clean copper (111) surface, inhibitor layer of 1-octanethiol (bound by OctSH → C8H17S* + ½ H2), in-plane cell area 1.48 nm²; RPBE//r2SCAN+rVV10 (remark: r2SCAN+rVV10 missed its lab check on layers' densities and losses); reaction energy per additional molecule on increasing the coverage from 4 to 4.7 nm⁻² 0.48 eV; reaction energy per additional molecule on increasing the coverage from 4.7 to 5.4 nm⁻² 0.10 eV; reaction energy per additional molecule on increasing the coverage from 5.4 to 6.1 nm⁻² 0.89 eV; reaction energy per additional molecule on increasing the coverage from 6.1 to 6.7 nm⁻² 9.16 eV
bare W(110) substrate, ordered monolayer of the amine C4H11N (R-NH2 → RNH2*, R = butyl); rev-vdW-DF2 (remark: not checked against measurements; a small difference, which magnifies errors); energy change per molecule added on taking the packing density from 3.54 to 4.04 per nm² (negative if energy is released) -0.9 eV; energy change per molecule added on taking the packing density from 4.04 to 4.72 per nm² (negative if energy is released) -1.2 eV